DFT results

monoclinic Sr2ThCu2S5 (C2/m, no. 12) / HISS+SOC / lowest optical phonon at the zone centre (negative if imaginary): 50.02 cm⁻¹
rhombohedral SrSnSe2 (R-3m, no. 166) / r²SCAN0 / theoretical smallest direct gap: 2.388 eV
monoclinic Zr2LiS4 (P2/m, no. 10) / GGA-PBEsol / volume: 19.7 Å³/atom
cubic Hf3GeO8 (P-43m, no. 215) / DD-RSH-CAM / theoretical smallest direct gap: 7.171 eV